Simulation summary

## zinc-substituted zincblende Al0.75Sc0.25N with a cation-site dopant fraction of 18.8% balanced by vacancies at 6.25% of the nitrogen positions, 0 GPa, Al27Sc12Zn9N45 quasirandom supercell, single configuration
r²SCAN+rVV10 results
effective coordination number of Al: 3.9
mean bond length of Al: 1.899 Å
effective coordination number of Sc: 3.7
mean bond length of Sc: 2.060 Å
effective coordination number of Zn: 3.2
mean bond length of Zn: 1.968 Å

## YAlO3 crystallized in a perovskite lattice, cell and ions fully relaxed at 0 GPa, Pnma
r²SCAN+rVV10 results
remark: not checked against measurements
effective coordination number of Al: 6
largest displacement of Al from its ideal site: 0.00 Å
largest displacement of O from its ideal site: 0.45 Å

## Mg and Ti co-doped wurtzite Al0.67Sc0.33N (2.08% and 2.08% of cation sites, respectively), 0 GPa, Al30Sc16TiMgN48 quasirandom supercell, single configuration
r²SCAN+rVV10 results
effective coordination number of Al: 4.0
mean bond length of Al: 1.906 Å
effective coordination number of Sc: 4.0
mean bond length of Sc: 2.075 Å
effective coordination number of Mg: 4.0
mean bond length of Mg: 2.061 Å

## Zn and V co-doped wurtzite AlN (25% and 12.5% of cation sites, respectively), 0 GPa, Al30Zn12V6N48 quasirandom supercell, single configuration
r²SCAN+rVV10 results
effective coordination number of Al: 3.9
mean bond length of Al: 1.887 Å
effective coordination number of V: 3.9
mean bond length of V: 1.823 Å
effective coordination number of Zn: 3.8
mean bond length of Zn: 2.002 Å